DFT results

[r2SCAN+rVV10//rev-vdW-DF2] reaction Rh(C2H4)(acac)* → Rh(acac)* + C2H4* on Rh(100), acac: acetylacetonate (remark: the same calculation in rev-vdW-DF2 missed its lab check): activation barrier relative to the adsorbed reactant = 0.63 eV